1st intermediate of W-O cleavage by aq. HF2⁻ (WO2(OH)-OWO2OH, cluster model for WO3), 3 further explicit waters, etchant at 1 mol/L, a path on which the metal first binds the new group; at this point: with the bond whole and a new group other than water on the metal by ωB97M-V/SMD//B3LYP-D4 => W(central)–O(leaving) Wiberg index 0.85